DFT results

Task: estimate the PET-OMat-S (machine-learned potential) result for the PbSnTe2(11-20) surface (R-3m) (9.0 Å film).
Answer: surface energy 0.18 J/m2

Q: What does PET-OMat-S (machine-learned potential) give for the NiAs-type SnCu(10-10) surface (P6_3/mmc) (14.6 Å film)?
A: The surface energy is 0.69 J/m2.

Q: What does PW91 give for the niobium(III) nitride(110) surface (I4_1md) (7.2 Å film) (remark: doubtful: it includes the strain energy of another functional's geometry)?
A: The surface energy is 2.72 J/m2.

Task: estimate the WC result for the α-lithium metagallate(11-20) surface (R-3m) (4.4 Å film) (remark: doubtful: it includes the strain energy of another functional's geometry).
Answer: surface energy 1.90 J/m2

Task: estimate the PBE result for the ordered PdGe0.5Si0.5(100) surface (Pmn2_1) (5.2 Å film).
Answer: surface energy 1.14 J/m2

Q: What does r²SCAN give for a (110)-oriented surface of sphalerite (zinc(II) sulfide) (11.6 Å film)?
A: The surface energy is 0.55 J/m2.

Task: estimate the PBEsol result for the (110) surface of antifluorite Li2S (Fm-3m) (8.1 Å film).
Answer: surface energy 0.57 J/m2

Q: What does PET-OMat-S (machine-learned potential) give for the wurtzite cadmium(II) telluride(10-10) surface (P6_3mc) (8.1 Å film)?
A: The surface energy is 0.17 J/m2.